Relaxed structures from a DFT study of N on O's site near the interface of Al2O3 on Al0.25Ga0.75N(0001)

They can include metastable forms and reference structures, such as a clean host or a free molecule. Learned potentials proposed many of the starting structures, and made any amorphous part.

A periodic cell (Al71Ga56H4N76O78, charge +2, net moment 1 μB), relaxed in r2SCAN:
285
Lattice="11.4785 0 0 -0.4415 11.47 0 -0.3357 -0.4538 23.5157" pbc="T T T"
N 3.478 0.886 0.025
N 5.566 3.177 0.037
N 2.516 4.005 0.134
N 10.936 4.795 0.132
N 7.827 5.494 0.066
N 0.792 10.086 0.069
N 0.347 1.679 0.203
N 8.708 2.397 0.157
N 4.699 6.293 0.204
N 6.904 8.592 0.187
N 6.524 0.159 0.321
N 1.722 7.078 0.286
N 10.025 7.843 0.336
N 3.93 9.325 0.261
N 9.106 10.919 0.344
Al 5.165 1.453 0.732
Ga 2.17 2.18 0.731
Ga 7.337 3.717 0.694
Ga 10.464 2.998 0.754
Ga 4.313 4.464 0.772
Ga 1.209 5.254 0.821
Ga 9.554 5.998 0.821
Ga 6.527 6.762 0.785
Ga 2.553 10.621 0.772
Ga 10.949 11.335 0.818
Al 8.27 0.715 0.889
Al 3.473 7.569 0.856
Ga 0.342 8.347 0.86
Ga 8.651 9.09 0.91
Al 5.651 9.832 0.867
N 5.166 1.376 2.676
N 2.15 2.154 2.705
N 10.511 2.953 2.707
N 7.391 3.712 2.692
N 4.312 4.478 2.73
N 6.516 6.785 2.743
N 3.393 7.546 2.744
N 2.548 10.652 2.733
N 8.232 0.664 2.767
N 1.235 5.29 2.77
N 9.604 6 2.775
N 0.387 8.29 2.802
N 8.715 9.075 2.825
N 5.652 9.876 2.754
N 10.944 11.354 2.76
Al 6.496 0.164 3.345
Al 3.44 0.915 3.34
Ga 8.731 2.456 3.346
Ga 5.631 3.175 3.316
Ga 2.546 3.959 3.342
Ga 0.364 1.681 3.351
Ga 10.946 4.728 3.375
Ga 7.824 5.487 3.359
Ga 4.747 6.268 3.356
Al 1.68 7.031 3.38
Ga 10.062 7.794 3.385
Ga 6.944 8.565 3.41
Ga 3.866 9.348 3.359
Ga 0.805 10.098 3.4
Ga 9.158 10.874 3.397
N 6.522 0.143 5.252
N 3.41 0.867 5.261
N 0.322 1.691 5.312
N 8.79 2.44 5.306
N 5.643 3.18 5.278
N 2.554 3.949 5.299
N 10.939 4.675 5.341
N 7.814 5.515 5.323
N 4.8 6.288 5.321
N 1.676 7.013 5.282
N 10.038 7.816 5.346
N 3.85 9.359 5.32
N 6.991 8.535 5.366
N 0.834 10.099 5.35
N 9.175 10.805 5.358
Ga 8.287 0.647 5.918
Ga 5.181 1.395 5.901
Ga 2.107 2.163 5.936
Al 10.511 2.922 5.926
Ga 7.418 3.688 5.887
Ga 4.329 4.477 5.886
Ga 1.238 5.228 5.934
Ga 9.62 5.996 5.898
Al 6.534 6.783 5.905
Ga 3.439 7.554 5.924
Ga 0.357 8.3 5.929
Al 8.729 9.056 5.938
Ga 5.643 9.835 5.933
Al 2.559 10.603 5.928
Ga -0.083 -0.112 5.95
N 10.513 2.857 7.841
N 7.449 3.631 7.841
N 4.294 4.459 7.839
N 6.552 6.775 7.806
N 2.583 10.569 7.836
N -0.045 -0.091 7.917
N 8.292 0.659 7.884
N 5.176 1.395 7.861
N 2.076 2.195 7.925
N 1.285 5.192 7.921
N 9.65 5.969 7.853
N 3.457 7.587 7.894
N 0.369 8.278 7.889
N 8.742 9.053 7.858
N 5.61 9.826 7.904
Al 8.766 2.396 8.439
Ga 5.644 3.185 8.423
Ga 10.954 4.66 8.441
Ga 7.855 5.449 8.367
Ga 4.784 6.256 8.412
Ga 6.519 0.149 8.517
Ga 3.409 0.887 8.504
Al 0.35 1.65 8.519
Al 2.597 3.932 8.472
Ga 1.701 7.016 8.5
Ga 10.078 7.762 8.463
Ga 6.963 8.563 8.494
Al 3.872 9.348 8.484
Ga 0.821 10.06 8.525
Ga 9.206 10.852 8.483
N 8.804 2.396 10.332
N 7.861 5.41 10.299
N 5.623 3.215 10.373
N 2.685 3.946 10.397
N 10.94 4.623 10.433
N 4.834 6.235 10.354
N 10.087 7.709 10.442
N 3.871 9.391 10.392
N 9.23 10.834 10.431
N 6.48 0.151 10.497
N 3.382 0.856 10.483
N 0.325 1.646 10.477
N 1.737 6.995 10.499
N 6.936 8.604 10.531
N 0.855 10.005 10.503
Ga 7.43 3.619 10.882
Ga 1.28 5.166 10.895
Ga 9.595 5.912 10.886
Ga 6.611 6.715 10.949
Ga 3.551 7.569 10.944
Ga 5.135 1.468 11.028
Al 10.476 2.873 11.022
Al 4.418 4.514 10.973
Ga 8.789 9.064 10.981
Ga -0.045 -0.198 11.143
Ga 8.306 0.628 11.074
Ga 2.101 2.193 11.051
Ga 0.373 8.218 11.134
Al 5.579 9.882 11.07
Al 2.551 10.573 11.112
H 8.373 0.64 12.609
O 7.346 3.322 12.736
O 4.811 4.765 12.736
O 1.157 4.992 12.731
O 4.068 7.483 12.742
N 7.553 6.681 12.751
O 9.189 9.052 12.81
O 5.26 9.949 12.824
O 4.729 2.003 12.871
O 10.399 2.96 12.852
O 8.73 5.954 12.863
O 2.55 10.798 12.9
O 1.858 2.415 12.982
O -0.224 10.823 12.978
O 0.238 7.895 13.062
Al 5.71 3.366 13.613
Al 0.495 3.552 13.635
Al 8.77 2.837 13.738
Al 4.044 6.02 13.783
Al 0.81 6.371 13.806
Al 8.258 8.03 13.812
Al 5.065 8.481 13.896
Al 10.707 9.325 13.905
Al 4.061 10.911 13.911
Al 3.306 2.233 13.986
Al 1.593 -0.232 14.169
O 10.99 5.362 14.511
O 8.681 1.294 14.647
O 2.449 6.238 14.595
O 6.886 8.702 14.735
O 4.111 3.621 14.827
O 5.575 0.432 14.901
O 3.148 0.697 14.94
Al 9.234 5.697 14.927
O 5.147 6.883 14.856
O 8.948 3.956 15.046
O 9.512 7.546 14.976
O 4.065 9.451 14.978
O 0.441 0.835 15.083
O 6.635 2.93 15.103
O 0.715 9.705 15.097
O 9.435 10.195 15.122
Al 10.164 0.467 15.28
O 0.835 3.396 15.371
Al 7.055 1.144 15.502
O 7.456 5.852 15.596
Al 6.486 7.271 16.049
Al 7.96 9.659 15.958
Al 7.42 4.128 16.229
Al -0.138 4.765 16.28
Al 4.547 0.82 16.421
Al 2.336 6.41 16.378
O 7.261 11.109 16.511
Al 0.541 1.972 16.573
Al 4.3 3.911 16.589
O 0.68 6.243 16.673
O 2.464 8.145 16.74
Al 3.953 9.116 16.694
O 10.298 1.31 16.797
O 9.718 5.707 16.801
Al 0.935 9.147 16.76
O 7.942 8.194 16.946
Al 9.618 7.487 16.967
O 6.155 1.439 17.106
O 3.776 2.31 17.118
O 5.269 7.984 17.215
O 5.875 4.441 17.253
O 3.216 5.172 17.256
O 10.745 8.828 17.28
O 3.951 10.756 17.372
O -0.209 3.458 17.53
O 8.468 3.721 17.666
Al 7.136 0.394 18.038
O 1.505 1.354 17.989
Al 9.609 2.423 17.97
O 1.521 9.844 18.336
Al 9.041 5.254 18.575
O 8.486 1.183 18.714
Al 3.242 2.268 18.821
O 9.681 7.131 18.839
Al 5.041 7.609 18.96
Al 10.261 9.274 18.981
Al 1.508 -0.047 19.109
Al 5.848 4.561 19.091
O 2.085 3.636 19.182
Al 2.885 5.263 19.247
O 3.712 8.777 19.2
O 8.653 10.055 19.175
O 5.888 10.767 19.151
O -0.649 10.969 19.186
Al 0.269 3.42 19.338
O 4.608 5.945 19.288
O 1.632 6.59 19.294
Al 4.076 10.626 19.285
O 3.364 0.563 19.496
O 10.577 2.103 19.48
O 4.756 3.193 19.533
O 10.621 4.88 19.46
Al 1.909 8.397 19.498
Al 9.849 0.445 19.594
O 7.498 5.139 19.574
Al -0.226 6.602 19.703
Al 7.096 9.639 19.744
O 6.48 8.045 19.79
O 0.085 8.449 19.929
O 1.557 -0.337 21.027
O 6.694 2.005 21.21
O 0.532 3.578 21.213
O 3.004 5.076 21.169
O 3.949 10.538 21.202
O 9.288 0.541 21.308
O 2.027 8.591 21.318
O 3.37 2.228 21.442
Al 5.201 2.852 21.437
O 5.761 4.69 21.399
O 8.917 3.778 21.469
Al 7.566 5.054 21.525
O 10.783 6.299 21.455
O 7.229 9.685 21.507
Al 3.145 0.398 21.574
O 7.993 6.852 21.6
O 4.796 7.574 21.572
O 10.003 9.205 21.615
Al 0.456 9.526 21.642
Al 10.57 4.475 21.749
Al 8.309 2.048 21.779
Al 2.216 3.585 21.775
Al 6.604 8.004 21.762
Al 4.439 5.827 21.857
Al 3.637 8.926 21.921
Al 9.599 7.47 22.029
Al 8.739 10.407 22.046
H 0.007 1.195 22.697
H 6.221 -0.314 22.811
H 1.354 6.642 22.78

A periodic cell (Al71Ga56H4N76O78, charge +3), relaxed in r2SCAN:
285
Lattice="11.4785 0 0 -0.4415 11.47 0 -0.3357 -0.4538 23.5157" pbc="T T T"
N 3.479 0.891 0.021
N 5.568 3.18 0.048
N 2.515 4.008 0.136
N 10.935 4.8 0.126
N 7.825 5.497 0.076
N 0.794 10.092 0.062
N 0.342 1.684 0.204
N 8.707 2.4 0.157
N 4.701 6.295 0.209
N 6.905 8.594 0.203
N 6.521 0.16 0.335
N 1.718 7.082 0.285
N 10.024 7.849 0.343
N 3.932 9.331 0.266
N 9.103 10.922 0.349
Al 5.162 1.46 0.729
Ga 2.167 2.183 0.723
Ga 7.333 3.718 0.688
Ga 10.459 3.006 0.75
Ga 4.312 4.463 0.768
Ga 1.203 5.256 0.815
Ga 9.553 6.001 0.812
Ga 6.525 6.763 0.79
Al 3.468 7.572 0.847
Ga 2.55 10.629 0.761
Ga 10.948 11.338 0.809
Al 8.269 0.72 0.887
Ga 0.342 8.355 0.852
Ga 8.649 9.093 0.915
Al 5.65 9.833 0.874
N 5.152 1.381 2.683
N 2.134 2.157 2.705
N 10.495 2.959 2.712
N 7.378 3.712 2.698
N 4.295 4.476 2.736
N 3.375 7.547 2.742
N 2.532 10.656 2.729
N 8.221 0.672 2.773
N 1.217 5.292 2.772
N 9.591 6.001 2.774
N 6.502 6.787 2.766
N 0.373 8.294 2.802
N 8.7 9.076 2.849
N 5.642 9.874 2.775
N 10.933 11.359 2.758
Al 6.482 0.176 3.334
Al 3.422 0.919 3.332
Ga 0.347 1.688 3.345
Ga 5.619 3.179 3.317
Ga 2.525 3.961 3.336
Ga 4.722 6.265 3.344
Ga 3.839 9.349 3.34
Ga 8.718 2.464 3.351
Ga 10.928 4.733 3.38
Ga 7.817 5.48 3.351
Al 1.659 7.03 3.375
Ga 10.055 7.787 3.378
Ga 6.931 8.563 3.415
Ga 0.789 10.101 3.394
Ga 9.149 10.885 3.384
N 6.5 0.157 5.249
N 3.384 0.867 5.261
N 0.293 1.701 5.314
N 8.765 2.448 5.326
N 5.626 3.186 5.294
N 2.515 3.951 5.302
N 7.796 5.505 5.321
N 4.76 6.28 5.319
N 1.643 7.012 5.285
N 10.019 7.803 5.35
N 3.81 9.359 5.312
N 10.9 4.686 5.356
N 6.966 8.531 5.444
N 0.805 10.098 5.352
N 9.158 10.819 5.354
Ga 11.38 -0.099 5.943
Ga 8.266 0.656 5.911
Ga 5.148 1.403 5.892
Ga 2.078 2.163 5.928
Al 10.488 2.934 5.941
Ga 7.399 3.697 5.914
Ga 4.287 4.467 5.877
Ga 1.196 5.229 5.941
Ga 9.58 5.993 5.93
Al 6.495 6.726 5.867
Ga 3.401 7.551 5.91
Ga 0.33 8.3 5.934
Al 8.754 9.069 5.896
Ga 5.577 9.87 5.874
Al 2.523 10.608 5.926
N 4.243 4.444 7.837
N 6.494 6.727 7.802
N 2.55 10.566 7.841
N -0.07 -0.082 7.912
N 8.26 0.662 7.884
N 5.144 1.385 7.858
N 2.045 2.185 7.918
N 10.484 2.874 7.864
N 7.424 3.657 7.893
N 1.221 5.194 7.937
N 9.568 5.975 7.903
N 3.409 7.587 7.88
N 0.317 8.279 7.899
N 8.739 9.065 7.857
N 5.561 9.832 7.907
Ga 6.932 8.548 8.007
Al 8.746 2.398 8.446
Ga 5.608 3.178 8.402
Ga 4.707 6.248 8.393
Ga 6.492 0.16 8.512
Ga 3.373 0.884 8.506
Al 0.322 1.66 8.522
Al 2.532 3.925 8.455
Ga 10.882 4.685 8.507
Ga 7.8 5.469 8.502
Ga 1.651 7.017 8.501
Ga 10.043 7.742 8.52
Al 3.818 9.331 8.486
Ga 0.783 10.06 8.529
Ga 9.189 10.879 8.474
N 8.797 2.37 10.341
N 4.651 6.174 10.308
N 5.591 3.194 10.354
N 2.591 3.919 10.384
N 3.812 9.362 10.399
N 9.252 10.918 10.415
N 6.445 0.149 10.494
N 3.349 0.848 10.497
N 0.305 1.672 10.478
N 10.836 4.678 10.5
N 7.739 5.417 10.492
N 1.672 6.996 10.488
N 10.03 7.716 10.48
N 0.817 10.008 10.506
Ga 7.418 3.545 10.882
Al 4.299 4.424 10.894
Ga 1.2 5.176 10.903
Ga 5.088 1.473 11.039
Al 10.463 2.898 11.044
Ga 3.457 7.543 10.993
Ga 8.282 0.622 11.094
Ga 2.061 2.186 11.079
Ga 8.997 9.213 11.091
Al 5.421 9.964 11.109
Al 2.498 10.57 11.133
Ga -0.021 -0.144 11.176
Ga 9.486 5.962 11.195
Ga 0.345 8.219 11.167
N 7.031 8.766 11.215
Ga 6.201 6.17 11.354
N 7.068 7.78 12
H 8.305 0.534 12.624
O 5.104 4.897 12.607
O 7.411 3.267 12.733
O 1.246 5.018 12.738
O 4.041 7.382 12.764
O 5.192 9.929 12.837
O 4.706 2.157 12.851
O 10.44 2.961 12.866
O 9.317 9.04 12.868
O 2.55 10.793 12.913
O 1.865 2.453 12.989
O 8.915 6.078 13.029
O -0.198 10.841 12.986
O 0.312 7.903 13.076
Al 5.81 3.4 13.591
Al 8.42 7.724 13.556
Al 8.838 2.826 13.75
Al 0.512 3.617 13.687
Al 0.863 6.385 13.826
Al 4.049 5.894 13.878
Al 5.094 8.402 13.884
Al 4.043 10.863 13.947
Al 3.306 2.321 14.005
Al 10.747 9.306 13.985
Al 1.603 -0.197 14.172
O -0.379 5.291 14.528
O 7 8.5 14.54
O 8.707 1.275 14.62
O 2.46 6.251 14.649
O 4.126 3.899 14.706
O 5.575 0.46 14.826
Al 9.311 5.666 14.843
O 3.17 0.755 14.922
O 5.174 6.816 14.858
O 9.638 7.571 14.974
O 4.137 9.405 14.995
O 0.466 0.868 15.074
O 6.625 2.937 15.108
O 9.01 3.916 15.064
O 0.776 9.739 15.11
O 9.519 10.217 15.123
Al 10.2 0.474 15.283
O 0.952 3.401 15.404
Al 7.08 1.103 15.451
O 7.513 5.818 15.51
Al 8.013 9.56 15.762
Al 6.556 7.227 16.001
Al 7.481 4.13 16.214
Al -0.097 4.773 16.319
Al 4.595 0.834 16.392
Al 2.34 6.438 16.423
O 7.251 10.991 16.378
Al 0.578 1.987 16.568
Al 4.354 4.004 16.552
O 0.687 6.265 16.72
Al 4.003 9.104 16.72
O 10.332 1.332 16.781
O 9.743 5.689 16.778
O 2.491 8.166 16.757
Al 0.977 9.181 16.774
Al 9.677 7.481 16.904
O 7.976 8.169 16.863
O 3.844 2.374 17.018
O 6.22 1.379 17.062
O 5.926 4.493 17.231
O 5.324 7.958 17.188
O 3.245 5.198 17.266
O 10.791 8.835 17.27
O 3.973 10.772 17.34
O -0.182 3.457 17.536
O 8.485 3.72 17.676
Al 7.203 0.279 17.941
O 1.574 1.367 17.962
Al 9.619 2.415 17.962
O 1.561 9.865 18.35
O 8.517 1.121 18.64
Al 9.066 5.269 18.561
Al 3.254 2.282 18.74
O 9.712 7.135 18.807
Al 5.083 7.603 18.934
Al 10.285 9.274 18.953
Al 1.536 -0.031 19.107
Al 5.873 4.573 19.076
O 5.921 10.73 19.105
O 2.101 3.639 19.169
O 3.753 8.784 19.163
O 8.68 10.04 19.19
O -0.625 10.98 19.159
Al 0.279 3.423 19.343
Al 2.91 5.264 19.258
O 4.632 5.95 19.295
O 1.66 6.599 19.302
Al 4.107 10.641 19.265
O 3.405 0.591 19.474
O 10.579 2.103 19.476
O 4.766 3.208 19.493
O 10.637 4.885 19.469
Al 1.941 8.406 19.493
Al 9.862 0.434 19.583
O 7.519 5.149 19.572
Al -0.206 6.614 19.695
Al 7.12 9.622 19.747
O 6.504 8.03 19.799
O 0.105 8.463 19.927
O 1.579 -0.319 21.015
O 6.699 2.011 21.207
O 0.545 3.577 21.212
O 3.018 5.075 21.172
O 3.971 10.548 21.188
O 9.29 0.543 21.298
O 2.051 8.61 21.31
Al 5.206 2.859 21.407
O 5.77 4.689 21.398
O 3.397 2.239 21.451
O 8.923 3.781 21.472
Al 7.575 5.056 21.514
O 10.796 6.311 21.453
O 7.233 9.684 21.513
Al 3.168 0.412 21.56
O 8.003 6.853 21.614
O 4.807 7.581 21.585
O 10.016 9.213 21.625
Al 0.468 9.536 21.623
Al 10.578 4.484 21.733
Al 8.314 2.051 21.775
Al 2.229 3.584 21.772
Al 6.613 8.002 21.766
Al 4.452 5.831 21.855
Al 3.656 8.94 21.921
Al 9.61 7.478 22.03
Al 8.744 10.41 22.044
H -0.001 1.205 22.698
H 6.217 -0.318 22.824
H 1.345 6.642 22.779

A periodic cell (Al71Ga56H4N76O78, net moment 1 μB), relaxed in r2SCAN:
285
Lattice="11.4785 0 0 -0.4415 11.47 0 -0.3357 -0.4538 23.5157" pbc="T T T"
N 3.486 0.887 0.017
N 5.573 3.179 0.039
N 2.524 4.001 0.124
N 10.943 4.797 0.113
N 7.838 5.496 0.066
N 0.796 10.091 0.061
N 0.35 1.683 0.196
N 8.716 2.399 0.15
N 4.706 6.292 0.205
N 6.915 8.594 0.185
N 6.53 0.164 0.316
N 1.729 7.082 0.277
N 10.034 7.845 0.326
N 3.943 9.329 0.257
N 9.108 10.922 0.33
Al 5.169 1.459 0.727
Ga 2.175 2.179 0.723
Ga 10.468 3.007 0.748
Ga 7.343 3.721 0.687
Ga 4.317 4.465 0.768
Ga 1.213 5.255 0.804
Ga 9.564 6.001 0.81
Ga 6.534 6.764 0.781
Al 3.48 7.573 0.846
Ga 2.559 10.624 0.76
Ga 10.95 11.339 0.806
Al 8.277 0.72 0.88
Ga 0.348 8.353 0.851
Ga 8.66 9.093 0.9
Al 5.66 9.836 0.861
N 5.162 1.39 2.672
N 2.143 2.166 2.698
N 10.506 2.967 2.702
N 7.388 3.724 2.687
N 4.306 4.488 2.727
N 6.513 6.796 2.736
N 3.387 7.557 2.733
N 5.651 9.89 2.748
N 2.542 10.666 2.721
N 10.939 11.369 2.749
N 8.23 0.68 2.759
N 1.229 5.302 2.757
N 9.602 6.011 2.764
N 0.384 8.304 2.792
N 8.714 9.088 2.816
Al 6.493 0.181 3.341
Al 3.433 0.929 3.335
Ga 5.629 3.19 3.318
Ga 2.537 3.973 3.34
Ga 3.859 9.362 3.347
Ga 0.355 1.696 3.353
Ga 8.726 2.472 3.352
Ga 10.94 4.743 3.378
Ga 7.822 5.499 3.358
Ga 4.742 6.281 3.352
Al 1.671 7.042 3.374
Ga 10.059 7.805 3.381
Ga 6.942 8.576 3.406
Ga 0.798 10.113 3.396
Ga 9.153 10.889 3.393
N 6.511 0.172 5.242
N 3.395 0.891 5.253
N 0.302 1.716 5.312
N 8.775 2.469 5.311
N 5.635 3.207 5.276
N 2.532 3.97 5.293
N 10.918 4.699 5.338
N 7.801 5.538 5.313
N 4.785 6.309 5.31
N 1.653 7.03 5.272
N 10.024 7.834 5.333
N 3.83 9.383 5.298
N 0.816 10.122 5.342
N 9.162 10.832 5.346
N 6.979 8.555 5.357
Ga 8.276 0.674 5.925
Ga 5.166 1.423 5.901
Ga 2.088 2.185 5.943
Al 10.495 2.952 5.947
Ga 7.406 3.724 5.913
Ga 4.309 4.498 5.884
Ga 1.212 5.248 5.948
Ga 9.598 6.02 5.916
Al 6.52 6.799 5.909
Ga 3.417 7.576 5.911
Ga 0.336 8.322 5.936
Al 8.723 9.079 5.933
Ga 5.623 9.861 5.916
Al 2.541 10.627 5.925
Ga 11.379 -0.087 5.96
N 4.259 4.482 7.824
N 6.523 6.797 7.799
N 8.74 9.088 7.832
N 2.558 10.6 7.825
N -0.068 -0.057 7.92
N 8.277 0.697 7.884
N 5.152 1.436 7.852
N 2.049 2.22 7.922
N 10.49 2.897 7.859
N 7.431 3.685 7.866
N 1.243 5.218 7.924
N 9.613 6.005 7.858
N 3.419 7.618 7.862
N 0.335 8.31 7.884
N 5.577 9.865 7.866
Ga 5.619 3.227 8.437
Ga 4.739 6.288 8.4
Ga 6.95 8.606 8.447
Ga 6.494 0.184 8.502
Ga 3.387 0.915 8.51
Al 0.322 1.682 8.543
Al 8.742 2.437 8.464
Al 2.563 3.961 8.477
Ga 10.899 4.713 8.506
Ga 7.836 5.508 8.454
Ga 1.667 7.046 8.502
Ga 10.047 7.784 8.509
Al 3.845 9.37 8.472
Ga 0.798 10.088 8.536
Ga 9.185 10.876 8.502
N 4.736 6.263 10.313
N 8.773 2.451 10.351
N 5.595 3.264 10.376
N 2.641 3.971 10.389
N 7.814 5.51 10.395
N 6.926 8.697 10.395
N 3.842 9.408 10.367
N 9.206 10.877 10.447
N 6.452 0.199 10.461
N 3.36 0.884 10.482
N 0.296 1.677 10.495
N 10.867 4.691 10.479
N 1.678 7.024 10.473
N 10.049 7.751 10.457
N 0.838 10.04 10.503
Ga 7.401 3.699 10.91
Ga 1.226 5.197 10.888
Ga 6.483 6.812 10.933
Ga 5.117 1.506 11.027
Al 10.453 2.925 11.048
Al 4.369 4.554 10.982
Ga 3.48 7.59 10.971
Ga 8.742 9.101 11.007
Al 5.575 9.908 11.003
Ga 8.27 0.671 11.07
Ga 2.076 2.222 11.066
Ga 0.329 8.25 11.144
Al 2.541 10.592 11.113
Ga -0.07 -0.187 11.184
Ga 9.525 6.002 11.177
H 8.289 0.665 12.605
O 4.738 4.774 12.745
O 1.171 5.001 12.723
N 6.577 7.399 12.675
O 5.286 9.957 12.739
O 7.34 3.374 12.752
O 3.788 7.498 12.787
O 9.093 8.987 12.829
O 4.739 2.022 12.854
O 10.41 2.984 12.876
O 2.562 10.796 12.904
O 1.872 2.43 12.993
O 9.022 6.112 13.017
O -0.253 10.749 12.996
O 0.239 7.887 13.051
Al 5.696 3.393 13.627
Al 8.197 7.678 13.581
Al 0.519 3.575 13.673
Al 5.263 8.346 13.7
Al 8.765 2.865 13.754
Al 3.977 6.05 13.789
Al 0.849 6.386 13.785
Al 4.127 10.794 13.859
Al 3.323 2.178 13.986
Al 10.59 9.213 13.954
Al 1.14 11.164 14.178
O 8.703 1.294 14.625
O -0.351 5.367 14.607
O 2.409 6.166 14.674
O 5.57 0.414 14.84
O 4.151 3.546 14.843
Al 9.344 5.712 14.799
O 6.969 8.609 14.783
O 5.122 6.801 14.874
O 4.206 9.34 14.877
O 3.136 0.675 14.975
O 9.603 7.61 14.993
O 0.458 0.811 15.074
O 6.697 2.927 15.089
O 9.035 3.964 15.061
O 0.75 9.659 15.121
O 9.487 10.206 15.133
Al 10.18 0.459 15.263
O 0.866 3.363 15.407
Al 7.065 1.105 15.454
O 7.524 5.868 15.524
Al 8.011 9.572 15.87
Al 6.519 7.265 15.998
Al 7.503 4.155 16.186
Al -0.112 4.75 16.338
Al 4.538 0.77 16.37
Al 2.35 6.358 16.439
O 7.29 11.045 16.439
Al 0.559 1.94 16.563
Al 4.353 3.874 16.586
Al 4.022 9.048 16.569
O 2.51 8.11 16.742
O 10.315 1.292 16.788
O 9.747 5.703 16.822
Al 0.989 9.129 16.776
O 0.737 6.147 16.904
Al 9.649 7.485 16.915
O 7.994 8.186 16.997
O 6.162 1.369 17.059
O 3.814 2.277 17.127
O 5.932 4.433 17.229
O 5.303 7.949 17.21
O 3.272 5.124 17.295
O 10.81 8.789 17.304
O 3.962 10.679 17.311
O -0.203 3.42 17.556
O 8.492 3.713 17.671
Al 7.168 0.317 17.958
O 1.52 1.333 17.998
Al 9.616 2.397 17.961
O 1.573 9.82 18.363
Al 9.077 5.259 18.562
O 8.492 1.131 18.676
Al 3.262 2.241 18.809
O 9.726 7.129 18.871
Al 5.068 7.586 18.937
Al 10.275 9.216 18.981
Al 1.523 -0.075 19.106
Al 5.888 4.552 19.052
O 5.904 10.721 19.102
O 2.104 3.601 19.21
Al 2.927 5.227 19.249
O 8.681 10.033 19.211
Al 4.089 10.581 19.226
O -0.63 10.93 19.184
Al 0.28 3.376 19.341
O 4.649 5.926 19.307
O 3.746 8.74 19.258
O 1.691 6.571 19.366
O 3.4 0.536 19.478
O 10.569 2.069 19.488
O 4.784 3.196 19.526
O 10.64 4.851 19.5
Al 1.948 8.375 19.524
Al 9.852 0.401 19.573
O 7.525 5.131 19.575
Al -0.179 6.582 19.694
Al 7.108 9.608 19.722
O 6.494 8.015 19.801
O 0.122 8.438 19.953
O 1.58 -0.34 21.023
O 6.704 1.991 21.216
O 0.543 3.536 21.222
O 3.038 5.042 21.177
O 3.982 10.534 21.196
O 9.292 0.53 21.297
O 2.048 8.593 21.346
O 3.398 2.209 21.432
Al 5.218 2.853 21.416
O 5.786 4.678 21.421
O 8.925 3.767 21.47
Al 7.582 5.048 21.513
O 10.816 6.294 21.46
O 7.228 9.677 21.495
Al 3.178 0.382 21.553
O 8.012 6.844 21.604
O 4.818 7.56 21.596
O 10.014 9.198 21.617
Al 0.47 9.52 21.627
Al 10.584 4.469 21.712
Al 8.323 2.038 21.768
Al 2.233 3.559 21.759
Al 6.618 7.993 21.754
Al 4.463 5.814 21.853
Al 3.668 8.924 21.908
Al 9.622 7.461 22.015
Al 8.74 10.396 22.027
H 0.009 1.206 22.69
H 6.223 -0.308 22.805
H 1.358 6.65 22.772
